Formula  Space group  Case  Method  Result
NbMo$_{3}$W$_{2}$CN$_{5}$  No. 6  -  GGA-PBEsol  density of electronic states g(E) within roughly 0.4 eV on either side of the Fermi level 0.414 states/eV per atom; enthalpy of mixing ΔH$_{mix}$ from the Pm end members NbW$_{5}$CN$_{5}$ and NbMo$_{5}$CN$_{5}$ -12.06 meV per atom
ZrCd  No. 129  -  r²SCAN+rVV10  density of electronic states g(E) within roughly 0.4 eV on either side of the Fermi level 0.669 states/eV per atom
SrCuO$_{2}$  No. 63  Pt atom occupying a Cu lattice site (PtCu), 1 in 8  r²SCAN  density of electronic states g(E) within roughly 0.4 eV on either side of the Fermi level 0.181 states/eV per atom
V$_{5}$Pt$_{4}$Ni  No. 123  -  PET-OMat-S (machine-learned potential)  lowest Γ-point phonon frequency excluding acoustic modes (imaginary reported as negative) 49.40 cm⁻¹